Calculated properties

formula & space group & method & remark & E$_{f}$ [eV per atom] & lab value \\
\hline
RuCo3Si8 & Cmmm & PBEsol & - & -0.51 & - \\
In$_{5}$AlAs$_{6}$ & #156 & PBE & - & -0.26 & - \\
CoFe & #166 & r2SCAN & doubtful: it includes the strain energy of another functional's geometry & 0.04 & - \\
InGaAlP$_{3}$ & #156 & PBE & - & -0.39 & - \\
B2 RhIn & - & r2SCAN & doubtful: it includes the strain energy of another functional's geometry & -0.52 & - \\
HfMoCN & #156 & PBEsol & - & -0.75 & - \\
TaNbRe2 & C2/m & SCAN & doubtful: it includes the strain energy of another functional's geometry & -0.26 & - \\
ScYTa$_{2}$O$_{8}$ & #5 & revPBE & doubtful: it includes the strain energy of another functional's geometry & -3.12 & - \\
NiIn$_{3}$ & #71 & MACE-MPA-0 (machine-learned potential) & - & -0.04 & - \\
AlB3N4 & P-6m2 & MACE-MPA-0 (machine-learned potential) & doubtful: it includes the strain energy of another functional's geometry & -0.65 & - \\
B-niobium pentoxide & - & BLYP & - & -2.93 & Nb2O5 (phase not stated): formation enthalpy = -1900.8 kJ/mol (298 K) \\
BaZrTe$_{3}$ & #194 & revPBE & doubtful: it includes the strain energy of another functional's geometry & -1.25 & - \\
HfWC$_{2}$ & #123 & PBE & - & -0.42 & - \\
PdCu$_{2}$O$_{4}$ & #88 & LDA & - & -0.79 & - \\
InVTe$_{4}$ & #187 & PBE+D3(BJ) & - & -0.08 & - \\
gallium arsenide & - & PBEsol & - & -0.31 & formation enthalpy = -17 kcal/mol (298 K) \\
rubidium tetrachloroplatinate & #123 & PET-OMAD-S (machine-learned potential) & - & -1.38 & - \\
Hg$_{2}$BeTe$_{3}$ & #44 & PET-OMat-S (machine-learned potential) & - & -0.20 & - \\
MgSn$_{3}$O$_{4}$ & #8 & SevenNet-l3i5+D3(BJ) (machine-learned potential) & doubtful: it relaxed to a cell whose proportions differ from the given one's by over 8% & -1.49 & - \\
CdZn3S4 & P4mm & SevenNet-l3i5 (machine-learned potential) & doubtful: it includes the strain energy of another functional's geometry & -0.28 & - \\
Tl$_{2}$SnSe$_{3}$ & #2 & PET-OMAD-S (machine-learned potential) & - & -0.34 & - \\
HfSnSe$_{4}$ & #164 & r2SCAN+D3(BJ)-ATM & doubtful: it includes the strain energy of another functional's geometry & -0.99 & - \\
Bi2InSbSe6 & R3m & PBE+D3(BJ) & - & -0.39 & - \\
Sc3InYN5 & R3m & SevenNet-0 (machine-learned potential) & - & -1.45 & - \\